Computed values

optB88-vdW predicts that a (10-10) slab of niggliite (PtSn) (3.6 Å film) has a D(E) averaged from about 0.2 eV below to about 0.2 eV above EF of 0.504 states/eV per atom.